[HSE06] TaScN2O in Pmc2_1: computed electronic band gap = 2.46 eV
[SevenNet-l3i5 (machine-learned potential)] SnCSi in Imm2: shear modulus (VRH average) = 42.44 GPa, aggregate Young's modulus Y (VRH) = 112.1 GPa, polycrystalline Poisson's ratio ν (Hill average) = 0.321, empirical Vickers hardness estimate = 6.408 GPa, v_L (polycrystal) = 5.619 km/s, transverse wave speed c_T in a polycrystalline solid = 2.886 km/s